We ran r2SCAN+rVV10 on HfO$_{2}$ in the antipolar Pbca structure, dual-substituted on the cation sublattice with 6.25% In and 6.25% Ta (relaxed lattice parameters and positions (zero stress), one Hf$_{28}$In$_{2}$Ta$_{2}$O$_{64}$ SQS, no configurational averaging) (remark: not checked against measurements) and found that its energy difference from the polar Pca2_1 phase, E − E(Pca2_1) is -17.8 meV per formula unit.

When ZrO$_{2}$:Gd,Ga (antipolar Pbca, Gd = 6.25% of cations, Ga = 6.25% of cations, compensating V_O = 3.12% of O sites) (relaxed lattice parameters and positions (zero stress), one Zr$_{28}$Gd$_{2}$Ga$_{2}$O$_{62}$ SQS, no configurational averaging) is calculated with PBEsol (remark: not checked against measurements), the energy difference from the polar Pca2_1 phase, E − E(Pca2_1) is 2.4 meV per formula unit.

When zinc-doped tetragonal Hf$_{0.5}$Zr$_{0.5}$O$_{2}$ (space group P42/nmc) with Zn on 6.25% of its cation sites and compensating vacancies on 3.12% of its O sites (relaxed lattice parameters and positions (zero stress), one Hf$_{15}$Zr$_{15}$Zn$_{2}$O$_{62}$ SQS, no configurational averaging) is calculated with r2SCAN (remark: the same calculation in r2SCAN+rVV10 missed its lab check), the energy difference from the polar Pca2_1 phase, E − E(Pca2_1) is 9.7 meV per formula unit.

We ran r2SCAN on barium-doped tetragonal HfO$_{2}$ (space group P42/nmc) with Ba on 3.12% of its cation sites and compensating vacancies on 1.56% of its O sites (relaxed lattice parameters and positions (zero stress), one Hf$_{31}$BaO$_{63}$ SQS, no configurational averaging) (remark: the same calculation in r2SCAN+rVV10 missed its lab check; the tetragonal cell is distorted, and is tetragonal only on average) and found that its energy difference from the polar Pca2_1 phase, E − E(Pca2_1) is 58.3 meV per formula unit.

We ran r2SCAN+rVV10 on tetragonal P42/nmc Hf$_{0.5}$Zr$_{0.5}$O$_{2}$ with Ce substituting 9.38% of the cations (relaxed lattice parameters and positions (zero stress), one Zr$_{15}$Hf$_{14}$Ce$_{3}$O$_{64}$ SQS, no configurational averaging) (remark: this method missed its lab check) and found that its energy difference from the polar Pca2_1 phase, E − E(Pca2_1) is 31.3 meV per formula unit.

When gadolinium and niobium co-doped tetragonal-phase HfO$_{2}$ (P42/nmc), at 6.25% and 6.25% of cation sites, respectively (relaxed lattice parameters and positions (zero stress), one Hf$_{28}$Gd$_{2}$Nb$_{2}$O$_{64}$ SQS, no configurational averaging) is calculated with LDA (remark: the same calculation in r2SCAN+rVV10 missed its lab check; the tetragonal cell is distorted, and is tetragonal only on average), the energy difference from the polar Pca2_1 phase, E − E(Pca2_1) is 40.1 meV per formula unit.

We ran LDA on samarium-doped tetragonal Hf$_{0.5}$Zr$_{0.5}$O$_{2}$ (space group P42/nmc) with Sm on 6.25% of its cation sites and compensating vacancies on 1.56% of its O sites (relaxed lattice parameters and positions (zero stress), one Hf$_{15}$Zr$_{15}$Sm$_{2}$O$_{63}$ SQS, no configurational averaging) (remark: the same calculation in r2SCAN+rVV10 missed its lab check; the tetragonal cell is distorted, and is tetragonal only on average) and found that its energy difference from the polar Pca2_1 phase, E − E(Pca2_1) is -1.3 meV per formula unit.

When ZrO$_{2}$ in the antipolar Pbca structure, dual-substituted on the cation sublattice with 6.25% Ga and 6.25% Nb (relaxed lattice parameters and positions (zero stress), one Zr$_{28}$Ga$_{2}$Nb$_{2}$O$_{64}$ SQS, no configurational averaging) is calculated with HSE06 on r2SCAN+rVV10 geometries (remark: not checked against measurements), the energy difference from the polar Pca2_1 phase, E − E(Pca2_1) is 15.4 meV per formula unit.